DFT results

Calculations on Co6GaB2 (Immm, No. 71) with r²SCAN yield a max. atomic moment of 1.40 μB, a magnetisation μ0M of 0.99 T, an unsigned degree of spin polarisation at EF of 46 % and a magnetic energy difference ΔE = E_other − EFM (lowest-energy other order) of 17 meV per magnetic atom.